With hybrid DFT (HSE06), we obtain for half-Heusler PtLuSb [#216] a theoretical Eg of 0.42 eV.
With DFT (r2SCAN), we obtain for C₃H₈NaO₆P [#14] a r2SCAN Eg w/o SOC of 4.82 eV.
Calculations on AuPd₂Sc₂ [#127] with DFT (r2SCAN) yield an interband contribution to ε2 at 0.5 eV of 83, an interband contribution to ε2 at 0.75 eV of 35, an interband contribution to ε2 at 1 eV of 26, an interband contribution to ε2 at 1.25 eV of 22, an interband contribution to ε2 at 1.5 eV of 17 and an interband contribution to ε2 at 2 eV of 12.
Calculations on Li2CuSiO4 [I-42m] with DFT (r2SCAN) yield a spacing between the uppermost valence band and the next one of like spin of 0.00 eV.
With DFT (r2SCAN), we obtain for InAuHf₄N₂ [#187] a g(EF) of 0.31 per eV per atom.
Calculations on Cu₄P [#121] with DFT (r2SCAN) yield a copper 3d occupation number per atom of 9.7, an occupied Cu 3d band center relative to the Fermi level of -3.71 eV, a phosphorus 3p occupation number per atom of 4.2 and an occupied P 3p band center relative to the Fermi level of -5.57 eV.
With DFT (r2SCAN), we obtain for Mg3TeO6 [R-3] a tellurium 5s occupation number per atom of 0.6, a normalized first moment of the occupied Te 5s projected density of states about the VBM of -8.86 eV, a tellurium 5p occupation number per atom of 1.2, a normalized first moment of the occupied Te 5p projected density of states about the VBM of -5.00 eV, an oxygen 2p occupation number per atom of 5.3 and a normalized first moment of the occupied O 2p projected density of states about the VBM of -2.03 eV.
With DFT (r2SCAN), we obtain for SnAl₄Ru₅ [#123] a Ru–Al nearest-neighbor distance of 2.59 Å and a Ru–Sn nearest-neighbor distance of 2.70 Å.